Within r2SCAN, CdC2O4 (P21/c) (at 300 K) is found to have a kL (no isotope scattering) of 3.9 W/m-K, a lattice thermal diffusivity αL of 1.8 mm²/s and an anharmonic phonon line width in % of frequency (heat-capacity-weighted average) of 2.4.